Crystal & Space group & Case & Method & Remark & Result & measured \\
\hline
Be4CoAl & No. 216 & neutral cobalt vacancy (VCo), 48-atom cell, chemical potentials of the pure elements & r2SCAN+rVV10 & - & formation energy E_f 4.1 eV & - \\
Sc3Pt2Ag3 & P31m & neutral N interstitial, 24-atom cell, from the pure elements & PET-OMAD-S (machine-learned potential) & - & formation energy E_f -0.2 eV & - \\
Zn2SnO4 (110) surface & No. 65 & 9.6 Å thick & SCAN+rVV10 & - & ionization energy 6.6 eV & Zn2SnO4 (Fd-3m): ionisation energy 7.94 eV \\
In3Al2PSb4 (11-20) surface & No. 160 & 6.6 Å thick & PBEsol+D3 & - & calculated minimum direct band gap 0.415 eV & - \\
KCrS2 (11-20) surface & No. 164 & 5.4 Å thick & HSEsol & - & magnetic moment per atom 0.6 μB/atom & - \\
Nb10Si7 & No. 162 & neutral niobium self-interstitial (Nb_{i}), supercell of 34 atoms & LDA & doubtful: the average over energy may be far from the value at the Fermi level itself, and can even change the other way & N(E) within ~0.4 eV of E_F 0.525 states/eV per atom & - \\
LiCu2TaSe3S & No. 8 & - & HSE06 & - & ΔH_f -0.9 eV per atom & - \\
Ti3TaMn2 & - & (101)-oriented slab, thickness: approx. 11 Å, indexing: ordered cell, substitution: Cr for outermost Mn & GGA-PBEsol & - & magnetic moment per atom 0.2 μB/atom & - \\
TaMoS3Te & P2/m & - & rMS-RPBEl & - & N(E) within ~0.4 eV of E_F 0.455 states/eV per atom & - \\
Nb4Au (100) surface & No. 12 & 13.4 Å thick & GGA-PBEsol & - & N(E) within ~0.2 eV of E_F 1.178 states/eV per atom & - \\
Ag7Cu & No. 65 & neutral silver vacancy (VAg) (next to 12 Ag), supercell of 32 atoms & r²SCAN & - & avg. 1NN radial relaxation around the defect (+ outward, − inward) -0.040 Å; largest atomic shift in the host crystal 0.066 Å & - \\
MgRh2In & No. 123 & neutral indium-on-magnesium antisite (InMg), supercell of 32 atoms & HSE06 & - & N(E) within ~0.4 eV of E_F 0.251 states/eV per atom & - \\
RhCoCu2Al6 & No. 156 & neutral cobalt-on-aluminum antisite (CoAl) (next to 6 Al, 4 Cu and 1 Rh), 30-atom cell, chemical potentials of the pure elements & r²SCAN & - & formation energy E_f 1.5 eV & - \\
ScVCr2O6 & No. 146 & zinc on the chromium site (Zn_{Cr}) (site 1 of 2), 1 out of 8 & HSE06 & doubtful & calculated largest energy gap near the Fermi level 1.254 eV & - \\
diamond cubic Si & Fd-3m & (311) surface, 9.8 Å film, hydrogen-capped & HSE06 & - & ionization energy 5.4 eV & - \\
Zr3TiNb2Sn2Pb & No. 38 & - & PET-OMat-S (machine-learned potential) & - & transverse elastic wave velocity in the polycrystal 2.299 km s⁻¹; Debye temperature from elastic constants 275.8 K & - \\
Mg2SeTe (11-20) surface & No. 166 & 8.0 Å thick & MACE-MPA-0 (machine-learned potential) & - & surface energy per unit area 0.4 J/m2 & - \\
RbK3Na2As2 & No. 156 & - & r²SCAN & - & conduction-band effective mass 0.14 m_e & - \\
Ag2B2MnO6 & No. 148 & germanium on the boron site (GeB), 1 out of 8 & GGA-PBEsol & doubtful: two programs disagree under PBEsol & maximum spin magnetic moment on a single atom 3.622 μB & - \\
Mg2Cd3Se2Te3 & Cm & - & r²SCAN & - & calculated energy gap 1.6 eV & - \\
Ti5Fe4Ga & No. 123 & - & GGA-PBEsol & - & N(E) within ~0.4 eV of E_F 0.707 states/eV per atom & - \\
HfTi3Al2 & No. 164 & tantalum on the hafnium site (TaHf), 1 out of 6 & r²SCAN & - & N(E) within ~0.4 eV of E_F 0.901 states/eV per atom & - \\
Ti & No. 191 & scandium substitutional (ScTi) (14-fold site), 1 out of 36 & rev-vdW-DF2 & - & N(E) within ~0.4 eV of E_F 1.158 states/eV per atom & - \\
Mg2SiO4 & No. 164 & iron on the silicon site (FeSi), 1 out of 6 & HLE16 & - & total spin magnetic moment of the cell 4.001 μB; maximum spin magnetic moment on a single atom 3.442 μB & - \\
HfSnTe4 & No. 156 & iodine on the tellurium site (ITe) (site 3 of 4), 1 out of 16 & r2SCAN+D3(BJ) & - & N(E) within ~0.4 eV of E_F 0.329 states/eV per atom & - \\
Sc2HfIr3 & P4/mmm & (110) surface, 6.6 Å film & r²SCAN & - & work function 4.3 eV & - \\
Ba3Au (11-20) surface & No. 166 & 11.5 Å thick & GGA-PBEsol & - & work function 2.5 eV & - \\
Mg5ZnGa2 & No. 194 & lithium on the magnesium site (LiMg) (4-fold site), 1 out of 30 & HSE06 & - & N(E) within ~0.4 eV of E_F 0.237 states/eV per atom & - \\
Ca2PtAu & No. 123 & indium on the gold site (InAu), 1 out of 8 & r²SCAN & - & a 3.547 Å; unit-cell edge length c 7.123 Å; mean dopant-site bond length (CN = 8) 3.197 Å; relative variation of the volume per atom 1.255 % & - \\
Ti6Sn2O & No. 225 & neutral oxygen vacancy (VO), 36-atom cell, chemical potentials of the pure elements & SevenNet-l3i5 (machine-learned potential) & - & formation energy E_f 6.2 eV & - \\
HfZr3N2 & Amm2 & S substituting for N (next to 1 Hf and 5 Zr), 1 in 8 & r²SCAN & doubtful & ΔE_sub 1.3 eV & - \\
InGa3Al2P6 & No. 21 & neutral gallium self-interstitial (Ga_{i}), supercell of 24 atoms & GGA-PBEsol & - & calculated E_LUMO − E_HOMO 0.000 eV & - \\